Computed values

We ran LAK on MoTaW2N4 [P2/m] (at 2.5 GPa) and found that its theoretical band gap is 0.0 eV.

We ran HSE06@PBE on Al2GaIn3N6 [P3m1] and found that its theoretical band gap is 1.4 eV.

We ran GW (G₀W₀@PBE) on Al5GaN6 [R3] and found that its theoretical band gap is 5.1 eV.

When orthorhombic SiS2 is calculated with GW (G₀W₀@PBEsol), the theoretical band gap is 4.3 eV.

We ran hybrid DFT (HSE06) on HfSr2GeO6 [Fm-3m] and found that its theoretical band gap is 6.4 eV.

We ran HSE06@PBE on AgSe [Pnma] and found that its theoretical band gap is 1.0 eV.

We ran optB88-vdW on TiCa3CAs2 [P-6m2] (at 2 GPa) (remark: not the ground state) and found that its theoretical band gap is 0.0 eV.

We ran HSE06@PBE on SnO [Pmn21] and found that its theoretical band gap is 2.2 eV. Experiment gives SnO (P4/nmm) a band gap of 0.7 eV.

When Al4Cu2Ni3Ir [P3m1] is calculated with DFT (PBEsol), the theoretical band gap is 0.0 eV.

When ZnCaF4 [P4/mmm] is calculated with DFT (LDA), the theoretical band gap is 4.3 eV.

When AlGa3N4 [P-43m] is calculated with HSE06@PBE, the theoretical band gap is 3.6 eV. As measured, Al0.25Ga0.75N (alloy) has an optical gap of 4.2 eV (film, nanostructure, 10 K, approximate absorption edge, waveguide layer in GaN quantum dot heterostructure, photoluminescence excitation).

When Ti2LaNaO6 [I-42m] is calculated with RPBE, the theoretical band gap is 2.1 eV.